Computed values

compound  space group  case  functional  E_f [eV]
LiRuZn2  Fm-3m, no. 225  neutral Ru-on-Li antisite defect, supercell size: 32 atoms, reference: pure elements  r2SCAN+SOC  0.73
Sn2GeSiO8  I-4, no. 82  neutral vacancy on the Sn sublattice (8-fold site), supercell size: 24 atoms, reference: pure elements  PET-OMat-S (machine-learned potential)  10.44